According to LAK on r2SCAN geometries, a Ga atom (neighbours O at 1.85, 1.87, 1.96 and 2.11 Å; H at 1.61 Å; nearest metal Ga at 2.72 Å; 1.61 Å from the defect) at interstitial H (charge -1; as H on metal; nearest metals Ga at 1.6 Å, Ga at 1.8 Å, Ga at 2.6 Å, Zn at 2.7 Å and Zn at 3.4 Å) in amorphous InGaZnO4 with a low mass density of 5.24 g cm⁻³ (remark: such values missed their lab check; a learned potential made the glass; usually not the lowest form at this charge) has a quadrupole coupling C_Q of ⁷¹Ga of -22.6 MHz and a field-gradient asymmetry η of 0.20.